Simulation summary

Calculations on BaCa₂Br₆ (space group #162) with r2SCAN meta-GGA (remark: doubtful) yield a CBM effective mass of 0.36 m_0.

Calculations on Al3PAs2 (space group C2) with DFT-LDA yield a CBM effective mass of 0.30 m_0.

With TASK, we obtain for Cs3TlK4S4 (space group Pm) (remark: doubtful) a CBM effective mass of 3.79 m_0.

Calculations on MgCd₃Zn₂Te₅Se (space group #8) with DFT (PBEsol) yield a CBM effective mass of 0.09 m_0.

With HSEsol, we obtain for YGaN2 (space group P3m1) a CBM effective mass of 0.17 m_0.

With mTASK, we obtain for Hf₂CN₄ (space group #164) a CBM effective mass of 0.76 m_0.

With HSEsol, we obtain for a free-standing 2D crystal of ordered MgBr₀.₅I₁.₅ (space group #6) (3L) (remark: doubtful) a CBM effective mass of 0.31 m_0.

With DFT (PBEsol), we obtain for In₂AlGaSe₆ (space group #1) a CBM effective mass of 0.13 m_0.